Computed values

When La8Si7Ge (#8) is calculated with vdW-DF-C09 (remark: doubtful: it includes the strain energy of another functional's geometry), the mixing energy relative to LaGe and LaSi in the Cmcm structure is 2.677 meV/atom.